crystal, space group, system, method, remark, result
BeZnHg3Te5, "P1, #1", -, HSE06, -, energy of mixing from BeZn4Te5 and BeHg4Te5 in the I-4 structure 2.613 meV/atom
RbAlF2Cl2, "P4/mmm, #123", -, HSE03, -, volume 19.3 Å³ per atom
Ru7Rh5, "P3m1, #156", "Fe incorporated on the Rh sublattice (site 4 of 5), 6.67% Fe doping", HSE06, -, largest spin moment on one atom 3.648 μB
Zr2Co3Al, "P63/mmc, #194", "(10-10) face, film thickness 8.7 Å", r2SCAN, -, work function 3.80 eV
Co2AgCu, "R3m, #160", -, HSE06, -, calculated band gap 0.00 eV
Pt3CuAl6, "P3m1, #156", "(11-20) face, film thickness 6.3 Å", HSE03, -, work function 4.65 eV
Ga-III, I4/mmm, "(110) surface, 10.0 Å film", r²SCAN+rVV10, doubtful, density of states within about 0.2 eV of the Fermi level 0.502 states/eV per atom
TiSiC2, "P-4m2, #115", -, DSH, -, calculated widest gap near the Fermi level 1.657 eV; calculated gap between filled and empty levels 1.657 eV
ordered Sn0.25Si0.25Ge0.5, "C222, #21", -, r2SCAN, -, lattice constant a 5.845 Å; lattice constant b 17.38 Å; lattice constant c 5.828 Å
γ-GaSe, R3m, "Ta substituting for Se (site 1 of 2), 12.5% Ta", PBEsol+SOC, "doubtful: the moment doesn't fit the electron count, so bands are partly filled on this k-mesh", "net spin moment of the cell 0.562 μB; largest spin moment on one atom 0.371 μB; largest orbital moment on one atom, in size 0.210 μB"
Tl2ZnSiTe4, "I-42m, #121", "(100) face, film thickness 8.3 Å", PET-OMat-S (machine-learned potential), -, surface energy 0.11 J/m²
MgCdSeTe, R3m, "(11-20) surface, 6.6 Å film", r2SCAN, -, electron affinity 3.37 eV
Y2C3N6, C2/m, -, r2SCAN, -, calculated widest gap near the Fermi level 2.780 eV; calculated gap between filled and empty levels 2.780 eV
RbKTeBr4I2, "Cm, #8", -, PBEsol, -, energy of mixing from K2TeBr4I2 and Rb2TeBr4I2 in the C2/m structure 1.027 meV/atom
α-WO3, "P4/nmm, #129", -, PET-OMAD-S (machine-learned potential), -, shear modulus (Hill average) 94.72 GPa; Young's modulus (Hill average) 240.3 GPa; elastic constant C11 332.7 GPa; elastic constant C12 194.9 GPa; elastic constant C13 92.60 GPa; elastic constant C33 213.9 GPa
La2Ir3NiP4, "P-4m2, #115", -, PBEsol, -, density of states within about 0.4 eV of the Fermi level 0.544 states/eV per atom
TiNi5Cu2, I4/mmm, "neutral Cu vacancy, 32-atom cell", HISS, -, density of states within about 0.4 eV of the Fermi level 0.343 states/eV per atom
TaWC2, "P-6m2, #187", "(11-20) face, film thickness 4.4 Å", r2SCAN, -, density of states within about 0.2 eV of the Fermi level 0.530 states/eV per atom
TiCu2, "Cmcm, #63", "(010) face, film thickness 4.5 Å", PBEsol+DMFT, -, largest lasting moment of a d shell in the paramagnet 0.262 μB; largest instantaneous moment of a d shell 1.713 μB
rhombohedral LaCuO3, -, "Y incorporated on the La sublattice, 1/8 substitution", r2SCAN, -, lattice constant a 5.482 Å; lattice constant c 13.10 Å; mean distance from the doped site to its 9 nearest neighbours 2.551 Å; change in volume per atom -0.701 %
Zr3Ni4Ge2Si2, "Immm, #71", -, PBEsol, -, bulk modulus 177 GPa
ZrCoGa2, "Cmcm, #63", "(001) face, film thickness 9.5 Å", r²SCAN+rVV10, -, density of states within about 0.2 eV of the Fermi level 0.463 states/eV per atom
Hf3S2Se2Te2, C2, "neutral Te-on-S antisite, 27-atom cell, from the pure elements", rev-vdW-DF2, -, defect formation energy 1.43 eV
YCuMoWO8, "P1, #1", -, HSE06, -, median energy of the optical transitions 6.758 eV